Formula & Symmetry & Case & Functional & Remark & Result \\
\hline
non-crystalline In–Ga–Zn oxide with [In]:[Ga]:[Zn] = 1:1:2 & - & O atom (bonded to 1 In, 1 Ga and 2 Zn at 1.86 to 2.21 Å), melt-quench model no. 6, without defects & HSE06 on r2SCAN geometries & such values missed their lab check; a learned potential made the glass & quadrupole coupling C_Q of ¹⁷O 3.62 MHz \\
an extra O atom in amorphous TiSi & - & in one cell, at the most stable site, with nearby atoms Ti 2.02, Ti 2.03, Ti 2.10, Ti 2.17, Ti 2.23 Å away, without zero-point energy & RPBE on rescaled r2SCAN geometries & not checked against measurements; a site's energy may be too low, if the glass itself settled; a learned potential made the glass & solution energy at the most stable site (per atom, from triplet O2 gas) -3.27 eV \\
the reaction CO* → C* + O* on Mo(110) precovered with 10.7 O per nm² & - & 1.12 nm² cell & optB88-vdW//rev-vdW-DF2 & not checked against measurements; the layer has a lower arrangement that the search missed & reaction energy (each species adsorbed separately) -1.28 eV \\
P substituting for Mo at the (114)[1-10] symmetric tilt grain boundary in C11b MoSi2 & - & one solute atom per 0.81 nm² & RPBE & not checked against measurements; the solute relaxes over 1 Å off that site & segregation energy from a substitutional site in bulk MoSi2 (negative if bound) (most stable site) -2.45 eV \\
InGaZnO$_{4}$ (amorphous, low density, 5.24 g/cm³) & - & Ga atom (neighbours O at 1.83, 1.84 and 1.89 Å; nearest metal Zn at 2.99 Å; 1.81 Å from the defect) with the most spin in its sphere at an O vacancy (charge +1; the missing O was bonded to 1 In, 2 Ga and 1 Zn; nearest metals Ga at 1.8 Å, Ga at 1.9 Å, In at 2.7 Å, Zn at 2.9 Å and Zn at 3.7 Å) & r2SCAN meta-GGA & not checked against measurements; a learned potential made the glass; this method's Ga and In couplings were 30 to 70% too small in two measured radicals; the isotropic part lacks core polarization; this form is never the stable one in HSE06 & isotropic ⁶⁹Ga hyperfine coupling 1804 MHz; principal ⁶⁹Ga hyperfine value (smallest in size) 1737 MHz; principal ⁶⁹Ga hyperfine value (middle in size) 1738 MHz; principal ⁶⁹Ga hyperfine value (largest in size) 1937 MHz \\
dissociation of adsorbed HCHO into CH$_{2}$* and O* on Al-terminated Al$_{3}$Ta(110) & - & - & r2SCAN+rVV10//rev-vdW-DF2 & not checked against measurements & reaction energy (each species adsorbed separately) -1.48 eV \\
planar-constrained hexagonal h-AlN with 33.3% of the cations replaced by Gd & - & epitaxially strained to the (0001) plane of the wurtzite phase at +3% biaxial strain, single Al$_{32}$Gd$_{16}$N$_{48}$ SQS & HSE06 on r2SCAN+rVV10 geometries & not checked against measurements; 4f levels left out & highest filled level relative to the wurtzite film's (aligned at the anions) 0.71 eV; lowest empty level relative to the wurtzite film's (aligned at the anions) -0.37 eV \\
orthorhombic perovskite PbZrO$_{3}$ & No. 55 & $\mathrm{Al_{Pb}}$, 4h site, CN = 8 (O), d$_{avg}$ = 2.73 Å & HSE06 hybrid DFT & a lower state may be missing; a charge may not be stable; a further charge may be stable; not checked against measurements & lowest stable charge -1 e \\
4H-SiC & P63mc & As on Si's site next to O on C's site, 4H polytype, charge +2, spin 1/2, on the hexagonal site of C and the quasi-cubic site of Si, about Cs symmetry, nucleus: As with 3 C at 1.90 Å, part of the defect and with the most spin & DD-PBE0 on HSE06 geometries & - & quadrupole coupling eQVzz/h of ⁷⁵As 5.00 MHz; net spin on the atom (in its Voronoi cell) 0.443 electrons \\
a proton bound to O at the 180° domain wall on (100) in tetragonal PbTiO3 & - & with a and b clamped to SrTiO3, charge +1, defect at (0.5, 0, 0.5) of the non-polar parent's cell, one defect per 65 Å² of wall, wall moving held flat & r2SCAN+rVV10 & not checked against measurements; uncorrected for its images' field, which can attract the wall & barrier for the wall to step through the defect (easier direction) 0.450 eV; barrier for the wall to step through the defect (harder direction) 0.450 eV; highest overall climb for the wall to pass the defect (easier direction) 0.554 eV; highest overall climb for the wall to pass the defect (harder direction) 0.555 eV \\
dissociation of adsorbed SiBr$_{2}$CH$_{3}$ into SiBrCH$_{3}$* and Br* on Si-terminated TaSi$_{2}$(10$\bar{1}$2) & - & - & r2SCAN+rVV10//rev-vdW-DF2 & the same calculation in rev-vdW-DF2 missed its lab check & activation barrier from the adsorbed reactant 0.00 eV \\
excess hydrogen atom in a-TiSi & - & single cell, lowest-energy site, Ti neighbors at 1.84, 1.90, 1.94 and 1.96 Å, no ZPE & PBEsol on rescaled r2SCAN geometries & not checked against measurements; a learned potential made the glass & solution energy at the most stable site (per atom, from H2 gas) -0.68 eV \\
an isolated pair of neutral Ag and Os atoms & - & lowest electronic state found, relative to the separate atoms & scalar-relativistic MP2 & not checked against measurements; lacks spin-orbit coupling, which matters here & interaction energy (1.8 Å apart) 7.148 eV; interaction energy (2 Å apart) 1.924 eV; interaction energy (2.2 Å apart) -0.292 eV; interaction energy (2.4 Å apart) -1.048 eV \\
gas-phase reaction BH3 + NH3 → BH2(NH2) + H2 & - & - & CCSD(T)//PBE0-D3(BJ) & not checked against measurements & reaction enthalpy at 298 K -136.3 kJ/mol \\
gas-phase dissociative ionization e⁻ + AlCl(NMe3) → Al(NMe3) + Cl⁺ + 2 e⁻ & - & - & CCSD(T)//ωB97X-D3(BJ) & not checked against measurements & thermochemical threshold energy at 0 K 18.07 eV \\
Cu & No. 225 & solute Pb on the (100) surface, surface: vicinal (9 $\bar{1}$ 1), unreconstructed, step direction: [011], terrace width: 11.4 Å, line density: 1 Pb per 7.6 Å of step, site: terrace center, top layer, substituting Cu & GGA-PBEsol & - & height above the unrelaxed terrace 0.81 Å; shortest Pb-Cu distance 2.70 Å \\